First-principles data

When Fe₄RuCo₄Ni (No. 6) is calculated with TM (remark: doubtful), the total magnetic moment per atom is 1.92 μB per atom.